Ni₃Mn in I4/mmm, (100) face, 5.2 Å film by DFT-PBEsol (remark: not the ground state) -> mean distance to the nearest neighbour 2.431 Å, distance between the film's outermost nuclei 3.658 Å, shortest distance between two atoms 2.390 Å
Sn₂Zn₃Au₂ in P6₃/mmc, point defect Cd_Au (11-fold site), 1 in 12 by optB88-vdW (remark: doubtful: it includes the strain energy of another functional's geometry) -> substitution energy 0.98 eV
Cu₃Pd₂Ba in P6/mmm, point defect Ag_Pd, 1 in 12 by r2SCAN+SOC -> density of states within about 0.4 eV of the Fermi level 0.282 states/eV per atom
Sn₄InCu₂Au in P3̄m1, point defect Ni_Cu, 1 in 8 by DFT (r2SCAN) -> lattice constant a 4.341 Å, lattice constant c 10.72 Å, mean distance from the doped site to its 8 nearest neighbours 2.680 Å, change in volume per atom -0.768 %
InCd₂CuS₄ in I4̄2m by DFT-PBEsol (remark: doubtful: the gap is so narrow that the bands may be inverted) -> hole mass (harmonic mean over directions) 0.196 m_e
CuAu-I-type MnPt by TM -> largest spin moment on one atom 3.572 μB [experiment: ordered moment = 4.3 μB (tetragonal, for Mn, 290 K)]
NaFrH₂ in P4/nmm, neutral point defect V_H (4-fold site), 32-atom cell, from the pure elements by r2SCAN+rVV10 -> defect formation energy 1.09 eV
TbHO2 in P21/m, (010) surface, 3.6 Å film by hybrid DFT (HSE06) -> net moment 1.50 μB per atom
CoCNO2H5Cl2 in C2/c, neutral Cl vacancy, 48-atom cell by r2SCAN+rVV10 -> net spin moment of the cell 11 μB, largest spin moment on one atom 2.522 μB
CoYGe₂ in Cmcm, (100) face, 4.1 Å film by DFT (r2SCAN) -> work function 3.58 eV
GaFeHf₄ in P4/mcc, point defect Sn_Ga, 1 in 4 by MACE-MPA-0 (machine-learned potential) -> substitution energy 0.18 eV
Ba2IrPtGe in P4/nmm, Ga substituting for Ge, 12.5% Ga by hybrid DFT (HSE06) -> density of states within about 0.4 eV of the Fermi level 0.302 states/eV per atom